Computed values

| compound | space group | system | theory | remark | result |
|---|---|---|---|---|---|
| β-silicon nitride | - | carbon on the silicon site, M_tot = 0 μ_B at q = 0, M_tot = 1 μ_B at q = -1 | r²SCAN | one charge is never the lowest (negative U); such barriers missed their lab check, and real ones can be far lower | classical thermal barrier for hole capture from the 1D configuration-coordinate model, starting charge state -1 2.36 eV |
| surface step Ni(acac)2* + O* → Ni(acac)* + CH3C(O)2CHC(CH3)O* on the nickel (111) surface | - | acac: acetylacetonate | RPBE//rev-vdW-DF2 | this method puts whole depositions too far uphill | surface reaction energy ΔE, each adsorbate in its own cell 0.10 eV |
| bare MgO(100) | - | band of the rock of CH3 bonded to Mg and Si (mixed with the rock of CH3 bonded to Si; the higher in wavenumber of 2 such; one mode per cell) at the reacting site after the step SiMe3(NMe2) → SiMe3* + NMe2*, 1.4 nm² cell | r2SCAN+rVV10 | not checked against measurements; the product may have lower forms | absolute IR intensity A per cell (E-field perpendicular to the surface) 0.8 km/mol |
| first intermediate in the aqueous oxidation of the Si-C bond of SiF3-CH2SiH3 (a cluster model of SiC or SiCO) by H2O2 with F⁻ | - | 3 further explicit waters, etchant at 1 mol/L, its parts already together, multistep oxidation; at this point: adduct | B3LYP-D4/C-PCM | - | Si-C bond distance (bond to the leaving group) 1.857 Å |
| Ar transport along the Σ11 (113)/[1-10] symmetric tilt grain boundary in face-centred cubic Rh | - | - | GGA-PBEsol | the same calculation in r2SCAN missed its lab check | energy of the segregated solute minus that at its most stable site in bulk Rh -0.87 eV |
| alpha-Al2O3 | R-3c | La on Al's site next to Zn on Al's site, in its lowest form at each charge | r²SCAN | not checked against measurements | relaxation volume of the defect with charge 0 22.2 Å^3 |
| SiO2/Si0.75Ge0.25(001) stack with the Si0.75Ge0.25 coherently strained to silicon | - | Ge atom (bonded to 3 Si at 2.42 to 2.59 Å and 1 Ge at 2.43 Å; 3.6 Å from the defect's centre; 6.5 Å into the Si0.75Ge0.25 from the other interface) at a Si vacancy (charge -1; spin moment 1 μB; 8.9 Å into the Si0.75Ge0.25 from the interface) in a stack | PBEsol ΔSCF on HSE06 geometries | atoms' shifts narrowly missed their lab check; one small model of the interface; the alloy is an ordered stand-in | initial-state Ge 2p binding energy shift relative to the same atom in the defect-free structure -0.38 eV; ΔEB^final(Ge 2p), screening term only, vs. the same atom without the defect -0.10 eV |
| bare W(110) | - | surface W atom (bonded to 10 W, and to 2 C and O of the adsorbate; 0.1 Å above the adsorbate-free surface's top heavy atom) beside the adsorbed product of the step CCTBA → CO* + C11H10Co2O5* (CCTBA dissociates at its Co-C bond), coverage 0.88 per nm² | PBEsol ΔSCF on r2SCAN+rVV10 geometries | its lab check passed, but had no case like this; the product may have lower forms | W 4f7/2 core-level binding energy (CLBE, Fermi-level reference, aligned to one measured peak) 31.54 eV; EB(W 4f7/2) − EB(substrate W 4f7/2) 0.14 eV |
| amorphous ZrO2 | - | reaction Zr-O + H2S → Zr-SH + H-O of one molecule with one Zr-O bond, at one 2.04 Å bond picked as typical, with the attacked Zr bonded to 6 O, and the leaving O to 3 Zr at angles of 106° and 142° to the bond, at the transition state | r2SCAN+rVV10 | a learned potential made the glass; other bonds change too; the attacked bond doesn't fully break | imaginary-mode wavenumber with the rest of the host held rigid 422 cm-1; interatomic distance from the attacked Zr center to the leaving-group O 2.15 Å; interatomic distance from the attacked Zr center to the S of the reacting molecule 2.84 Å; distance of the transferred hydrogen atom from the molecule's sulfur atom 1.45 Å; separation between the departing oxygen and the hydrogen being transferred 1.41 Å |
| A-lanthana | - | fluorine on the oxygen site adjacent to a missing lanthanum atom, charge -3, spin 1/2, on the O site with 4 La at a mean 2.39 Å, about Cs symmetry, nucleus: La with 7 O at 2.32 to 2.72 Å, 6.75 Å from the atom with the most spin | HSE | hardly checked against measurements for such a metal; the orbital term is left out, and may be large; the isotropic part lacks core polarization | isotropic HFCC for lanthanum-139 16.9 MHz; anisotropic ¹³⁹La hyperfine coupling constant b (A∥ = a + 2b) -0.33 MHz |
| amorphous Ga2O3 | - | Ga atom (bonded to 5 O; 2.81 Å from the defect) at interstitial H (charge -1; as H on metal; nearest metals Ga at 1.7 Å, Ga at 1.9 Å, Ga at 2.8 Å, Ga at 3.2 Å and Ga at 3.3 Å) | LAK on r2SCAN geometries | such values missed their lab check; a learned potential made the glass; usually not the lowest form at this charge | ⁷¹Ga NMR quadrupolar coupling parameter C_Q 19.2 MHz |
| N replacing O near the interface of an amorphous Al2O3 layer on amorphous InGaZnO4 | - | 5.2 Å into the amorphous Al2O3 from interface 2, at a site bonded to 3 Al, Fermi level at the VBM of amorphous InGaZnO4, against N2 molecules and O2 molecules | HSE | one site in one model; a nearby site is lower; a lower state of another sort isn't counted; includes a wider rearrangement of the stack; not converged with the cell's size; an unsure charge correction; not checked against measurements | formation energy, charge state +4 -3.51 eV |
| hydroxylated (001) surface of monoclinic HfO2 with 7.6 bridging OH groups per nm² | - | surface Hf atom (bonded to 6 O, and to N of the adsorbate; 0.9 Å below the adsorbate-free surface's top heavy atom) beside the adsorbed product of the step O-H* + Ta(NtBu)(NEt2)3 → O-Ta(NtBu)(NEt2)2* + HNEt2, areal coverage of 0.95 per square nanometer | r2SCAN+rVV10 | the product may have lower forms | distance from Hf to its nearest bonded O neighbour 2.01 Å; longest Hf–O bond length 2.51 Å; length of the Hf-N bond to the adsorbed species 2.55 Å |
| clean GaN(10-10) surface | - | surface Ga atom (bonded to 3 N, and to O of the adsorbate; 0.1 Å below the adsorbate-free surface's top heavy atom) beside intact adsorbed Mo(CO)6, areal coverage of 1.01 per square nanometer | r2SCAN+rVV10 | - | distance from Ga to its nearest bonded N neighbour 1.86 Å; longest Ga–N bond length 1.94 Å; length of the Ga-O bond to the adsorbed species 2.05 Å |
| aqueous oxidation of the Si-H bond of Si-H on the dimer of a nine-atom cage cut from Si(100) and capped with H (a cluster model of silicon) by peracetic acid with HF | - | 3 extra waters included explicitly, relative to the preassociated etchant at 1 M, single-step oxidation path | ωB97M-V/SMD//B3LYP-D4 | this method missed its lab check; the change with temperature is unreliable | maximum Gibbs energy rise from the reactants or any minimum to a later transition state at 80 °C 144.2 kJ/mol; log10 of the per-bond transition state theory rate in s⁻¹ at 80 °C with 1 M preformed etchant complex -8.5 |
| substitutional niobium on an nickel site in a-Ni55W45 | - | site-averaged | r²SCAN | this method missed its lab check; a learned potential made the glass; only 1 site gave a value; sites were chosen for an easy hop of the host's atom | Ea(vacancy hop) − Ea(Ni self-hop), from barrier difference minus vacancy binding -0.94 eV |
| reaction chain-C6* → CCCCC* + C* on Al/Co-terminated CoAl(110) | - | chain-C6: a chain of bare carbon atoms | harmonic transition-state theory on r2SCAN+rVV10//rev-vdW-DF2 | the same calculation in rev-vdW-DF2 missed its lab check on barriers; the slab's lower magnetic state isn't used | log10 kb (s⁻¹ per site, unit coverages) at 300 °C 0.1 |
| amorphous Ga-Zn oxide (Ga:Zn = 5:1) | - | O atom (bonded to 3 Ga; 2.70 Å from the defect) at an O vacancy holding two H (charge +2; as one H on metal and a hydroxyl; the missing O was bonded to 3 Ga; nearest metals Ga at 1.8 Å, Ga at 2.0 Å, Ga at 2.2 Å, Ga at 3.1 Å and Zn at 3.6 Å) | HSE06 on r2SCAN geometries | such values missed their lab check; a learned potential made the glass | ¹⁷O quadrupolar coupling constant C_Q 4.98 MHz |
| bare AlN(10-10) | - | ordered monolayer of the thiol C11H24S (R-SH → RS* + H*, R = undecyl, H* on a surface anion), 4.32 molecules per nm², 2 per cell | rev-vdW-DF2 | this kind of calculation missed its lab check; such tilts were far too large | mean polar angle of the tail axes w.r.t. the surface normal 42.5 ° |
| 4L GaSe (AbbA/BaaB/AccA/CaaC) | - | site order: bottom to top, uppercase = anion | LDA | not checked against measurements | average electrostatic potential at the atoms of layer 2 relative to those of layer 1 (layers numbered from the bottom) 11.3 mV; average electrostatic potential at the atoms of layer 3 relative to those of layer 2 (layers numbered from the bottom) -32.3 mV; average electrostatic potential at the atoms of layer 4 relative to those of layer 3 (layers numbered from the bottom) -9.3 mV |
| N at the coincidence interface of Cu(111) with Ti(0001) | - | one solute atom per 0.66 nm², matched at 4:3 surface cells, rotated by 30°, Ti strained by -0.6% and -0.6% | GGA-PBEsol | the same calculation in r2SCAN missed its lab check; an idealized interface, with no sites tried inside the Ti; a lower, rearranged form isn't counted; the conductor would break within itself first | Δ(2γ_int) per solute atom in the Rice-Wang model, solute on the Cu fracture surface (negative = embrittling) 3.18 eV |
| cubic diamond (carbon) | - | palladium on a lattice site, charge state +1, total spin 1/2, approximate point group C3v | DD-PBE0 on HSE06 geometries | - | total spin-up minus spin-down population of the C atoms 0.80 electrons; total spin-up minus spin-down population of the Pd atoms 0.20 electrons |
| a-SiO2 with 4.1 surface OH sites per nm² | - | band of the bend of OH bonded to Si (the lower in wavenumber of 2 such; 2 modes per cell) at the reacting site after the step O-H* + SiMe3(OMe) → O-SiMe2(OMe)* + CH4, cell covering 1.5 square nanometres | GGA-PBEsol | such values missed their lab check in r2SCAN+rVV10; one small patch, and a learned potential made the glass; the product may have lower forms | intensity-weighted mean harmonic frequency 1109 cm-1 |
| a single W adatom at a B step (with a triangular microfacet) of Os(0001) | - | - | r2SCAN+rVV10 | this method missed its lab check on metal adatoms | adsorption energy at the step foot, relative to the free atom (negative = bound) -7.550 eV |
| SrZrO3-based perovskite alloy with 1 La on the Sr sublattice and 1 N on the O sublattice per 8 formula units | - | lowest in energy of the configurations tested, no applied stress, space group Pm | LDA | not checked against measurements | calculated E_gap 2.62 eV |
| aqueous [Ce(SO4)(H2O)7]²⁺ | - | tricapped trigonal prismatic, singlet, ligand bound by 2 sulfuryl O; ligand, in any protonation state: sulfate | ωB97M-V/SMD//B3LYP-D4 with 12 explicit outer waters | - | total charge on the outer waters from IAO population analysis 0.68 e |
| fluorinated wurtzite ZnO(10-10) slab, 11.9 F per nm² | - | Cl atom (bonded to 2 Zn of the surface) of reacted TaCl5 (split into Cl4Ta (on F, O and Zn) and Cl (on Zn)), areal coverage of 0.75 per square nanometer | HSE06 ΔSCF on r2SCAN+rVV10 geometries | not checked against measurements; the surface is metastable, as it has a lower form; other products may be lower | core-level Cl 2p3/2 binding-energy shift relative to Cl bonded to Ta in gaseous TaCl5, a mean over 5 such atoms -0.41 eV |
| P substituting for Si at the Σ3 (111)[1-10] symmetric tilt grain boundary in fluorite NiSi2 | - | one solute atom per 0.88 nm² | r²SCAN | not checked against measurements | lowest segregation energy, referenced to a substitutional site in bulk NiSi2 (negative values favour segregation) -0.95 eV |
| bare TiC(100) | - | etch step CH3F(g) → CH3 (on 1 Ti) + F (on 1 Ti) (CH3F breaking its C-F bond), 1.21 nm² cell | rev-vdW-DF2//r2SCAN+rVV10 | not checked against measurements | adsorption energy of the unreacted molecule (negative = exothermic) -0.37 eV; reaction energy with the separated reactants as the zero of energy 0.45 eV; net energy change ΔE from infinitely separated reactants to the lowest-energy product structure found for the same dissociation (whether or not bonded as in the equation) -1.59 eV |
| AlH(iPr-amd) adsorbed on Al/Cu-terminated θ-CuAl2(101) | - | iPr-amd: N,N'-diisopropylacetamidinate | rev-vdW-DF2 | - | Bader charge on the adsorbate (net) 0.21 e; adsorption-induced work function change at a coverage of one adsorbate per 1.88 nm² -0.89 eV; maximum harmonic vibrational wavenumber of the adsorbate 3093 cm-1 |
| amorphous In-Ga-Zn oxide (In:Ga:Zn = 3:2:1) | - | O atom (bonded to 1 In, 1 Ga and 1 Zn; to 1 In, 2 Ga and 1 Zn without the defect; 2.69 Å from the defect) at interstitial H (charge +1; as a hydroxyl; nearest metals Ga at 2.5 Å, In at 2.6 Å, In at 2.7 Å, In at 2.8 Å and In at 2.8 Å) | r²SCAN | not checked against measurements; a learned potential made the glass; without the cell's charged background, about 0.2 eV higher per unit of positive charge; with the core hole its sign may differ | initial-state oxygen 1s core-electron binding energy minus its mean value in the film without defects -0.05 eV; O 1s binding energy shift in the initial-state approximation, relative to the same atom without the defect -0.47 eV |
| *CH3CNCH → *CH2CNCH + *H on the Co/Si-terminated CoSi2(110) facet | - | - | harmonic transition-state theory on r2SCAN+rVV10//rev-vdW-DF2 | the same calculation in rev-vdW-DF2 missed its lab check on barriers | lg(k_fwd/s⁻¹) at 200 °C 7.0; lg(k_fwd/s⁻¹) at 300 °C 8.0; lg(k_fwd/s⁻¹) at 400 °C 8.7; log10 kb (s⁻¹ per site, unit coverages) at 300 °C 9.3 |